Calculated properties

formula & symmetry & system & functional & ∫(ρ↑ − ρ↓) dV over the atom's Voronoi cell [electrons] \\
\hline
4H-SiC & P63mc & Al on Si's site next to C on Si's site, 4H polytype, charge 0, spin 1/2, on the quasi-cubic site of Si and the quasi-cubic site of Si, about C1 symmetry, nucleus: C with 4 C at 1.59 to 1.68 Å, part of the defect, 1.59 Å from the atom with the most spin & r2SCAN on HSE06 geometries & -0.004 \\